Computed values

Calculations on a neutral gallium vacancy defect (Vac_Ga) (site 2 of 3) in InGa₃Al₃N₇ [R3m, No. 160] (calculated in a cell of 42 atoms) with r2SCAN yield a mean outward relaxation of the nearest neighbours around the defect of 0.207 Å and a maximum host-atom displacement of 0.208 Å.
Calculations on a neutral lithium-on-germanium antisite (Li_Ge) in Li₂CoGeS₄ [Pc, No. 7] (calculated in a cell of 32 atoms) with r2SCAN yield a mean outward relaxation of the nearest neighbours around the defect of 0.156 Å and a maximum host-atom displacement of 0.253 Å.
Calculations on a neutral copper-on-germanium antisite (Cu_Ge) in BaYCu₂Ge₂ [P3̄m1, No. 164] (calculated in a cell of 24 atoms) with r2SCAN yield a mean outward relaxation of the nearest neighbours around the defect of 0.040 Å and a maximum host-atom displacement of 0.219 Å.
With r2SCAN, we obtain for a neutral arsenic-on-antimony antisite (As_Sb) (site 3 of 4) in Ga₅Al₃As₄Sb₄ [Cm, No. 8] (calculated in a cell of 32 atoms) a mean outward relaxation of the nearest neighbours around the defect of -0.125 Å and a maximum host-atom displacement of 0.146 Å.
Calculations on a neutral selenium vacancy defect (Vac_Se) (site 2 of 3) in Zn₇Se₆Te [Imm2, No. 44] (calculated in a cell of 28 atoms) with PBEsol yield a mean outward relaxation of the nearest neighbours around the defect of -0.320 Å and a maximum host-atom displacement of 0.834 Å.
Calculations on a neutral boron vacancy defect (Vac_B) in B₄PAsSb₂ [I4̄2m, No. 121] (calculated in a cell of 32 atoms) with r2SCAN yield a mean outward relaxation of the nearest neighbours around the defect of 0.013 Å and a maximum host-atom displacement of 0.175 Å.
With r2SCAN, we obtain for a neutral gallium-on-nickel antisite (Ga_Ni) (site 2 of 3) in La₂Ni₄InGa₃ [P4̄m2, No. 115] (calculated in a cell of 30 atoms) a mean outward relaxation of the nearest neighbours around the defect of 0.085 Å and a maximum host-atom displacement of 0.134 Å.
Calculations on a neutral P-on-Zn antisite in BaZn3P3 [Pm-3n] (28-atom cell) with r2SCAN yield a mean outward relaxation of the nearest neighbours around the defect of -0.197 Å and a maximum host-atom displacement of 0.243 Å.
Calculations on a neutral Cr-on-Fe antisite in CrFe2Pt9 [P4/mmm] (48-atom cell) with r2SCAN (remark: not the ground state) yield a mean outward relaxation of the nearest neighbours around the defect of 0.015 Å and a maximum host-atom displacement of 0.028 Å.
Calculations on a neutral zinc-on-scandium antisite (Zn_Sc) (next to 4 Al, 1 Pd and 3 Zn) in Sc₄PdZnAl₂ [R3̄m, No. 166] (calculated in a cell of 32 atoms) with r2SCAN yield a mean outward relaxation of the nearest neighbours around the defect of -0.090 Å and a maximum host-atom displacement of 0.368 Å.
With r2SCAN, we obtain for a neutral chromium-on-zinc antisite (Cr_Zn) in CrCo₂Zn₂ [I4/mmm, No. 139] (calculated in a cell of 25 atoms) (remark: doubtful) a mean outward relaxation of the nearest neighbours around the defect of -0.005 Å and a maximum host-atom displacement of 0.079 Å.
Calculations on a neutral lanthanum-on-gold antisite (La_Au) in La₃Au₂Cu₄ [C2/m, No. 12] (calculated in a cell of 27 atoms) with r2SCAN yield a mean outward relaxation of the nearest neighbours around the defect of 0.067 Å and a maximum host-atom displacement of 0.419 Å.
With r2SCAN, we obtain for a neutral bismuth-on-silver antisite (Bi_Ag) (4-fold site) in Ba₂YAg₃Bi₄ [P4̄m2, No. 115] (calculated in a cell of 30 atoms) a mean outward relaxation of the nearest neighbours around the defect of 0.398 Å and a maximum host-atom displacement of 0.406 Å.
With r2SCAN, we obtain for a neutral nickel vacancy defect (Vac_Ni) (14-fold site) in Au₂Ni₃Sn₂ [R3̄m, No. 166] (calculated in a cell of 28 atoms) a mean outward relaxation of the nearest neighbours around the defect of -0.008 Å and a maximum host-atom displacement of 0.112 Å.
With HSE06, we obtain for a neutral O vacancy (site 1 of 3) in alpha-BaZrP2O8 [C2/m] (36-atom cell) a mean outward relaxation of the nearest neighbours around the defect of -0.375 Å and a maximum host-atom displacement of 0.384 Å.
Calculations on a neutral K vacancy in KBaCoH6 [F-43m] (36-atom cell) with r2SCAN yield a mean outward relaxation of the nearest neighbours around the defect of 0.054 Å and a maximum host-atom displacement of 0.073 Å.
With r2SCAN, we obtain for a neutral Ni vacancy in NiSn2 [Fm-3m] (24-atom cell) a mean outward relaxation of the nearest neighbours around the defect of -0.031 Å and a maximum host-atom displacement of 0.031 Å.
Calculations on a neutral nickel-on-germanium antisite (Ni_Ge) in InNiGe [F4̄3m, No. 216] (calculated in a cell of 24 atoms) with r2SCAN yield a mean outward relaxation of the nearest neighbours around the defect of 0.068 Å and a maximum host-atom displacement of 0.118 Å.
With r2SCAN, we obtain for a neutral potassium vacancy defect (Vac_K) in K₂FeC₄O₄ [Fddd, No. 70] (calculated in a cell of 44 atoms) a mean outward relaxation of the nearest neighbours around the defect of 0.007 Å and a maximum host-atom displacement of 0.184 Å.
With r2SCAN, we obtain for a neutral niobium vacancy defect (Vac_Nb) in CaB₂NbO₆ [R3̄, No. 148] (calculated in a cell of 40 atoms) a mean outward relaxation of the nearest neighbours around the defect of 0.292 Å and a maximum host-atom displacement of 0.406 Å.
Calculations on a neutral aluminum-on-gallium antisite (Al_Ga) in Ga₂Al₂N₃P [Cmm2, No. 35] (calculated in a cell of 32 atoms) with HSE06 yield a mean outward relaxation of the nearest neighbours around the defect of -0.048 Å and a maximum host-atom displacement of 0.060 Å.
With rev-vdW-DF2, we obtain for a neutral sulfur vacancy defect (Vac_S) (site 4 of 4) in SnGeSSe [Pm, No. 6] (calculated in a cell of 32 atoms) a mean outward relaxation of the nearest neighbours around the defect of 0.159 Å and a maximum host-atom displacement of 0.904 Å.
Calculations on a neutral cobalt vacancy defect (Vac_Co) in LaCoN₃ [P1̄, No. 2] (calculated in a cell of 30 atoms) with r2SCAN yield a mean outward relaxation of the nearest neighbours around the defect of 0.102 Å and a maximum host-atom displacement of 0.699 Å.
Calculations on a neutral lithium-on-technetium antisite (Li_Tc) in LiTcF₆ [Fm3̄m, No. 225] (calculated in a cell of 32 atoms) with r2SCAN yield a mean outward relaxation of the nearest neighbours around the defect of 0.172 Å and a maximum host-atom displacement of 0.172 Å.